Calculated properties

Crystal & Symmetry & Case & Functional & Result \\
\hline
Ga$_{4}$Co$_{5}$Mg & P4/mmm, tetragonal & - & PBEsol+DMFT & largest local d moment surviving at long times in the paramagnet 0.172 μ_B; maximum instantaneous local moment of a d shell 1.374 μ_B; ratio of the quasiparticle effective mass to the band mass 1.455 \\
Ga$_{2}$Ti$_{6}$As & P$\bar{6}$2m, hexagonal & - & PBEsol+DMFT & largest local d moment surviving at long times in the paramagnet 0.178 μ_B; maximum instantaneous local moment of a d shell 1.655 μ_B \\
PtRuBaO$_{6}$ & P312, trigonal & neutral point defect Cu$_\text{i}$, simulation box of 27 atoms & PBEsol+DMFT & largest local d moment surviving at long times in the paramagnet 2.176 μ_B; maximum instantaneous local moment of a d shell 2.543 μ_B \\
TlSe-type In$_{0.5}$Ga$_{0.5}$Te & - & point defect Ti$_\text{Ga}$, substitution level 1/8 & PBEsol+DMFT & largest local d moment surviving at long times in the paramagnet 0.369 μ_B; maximum instantaneous local moment of a d shell 1.501 μ_B \\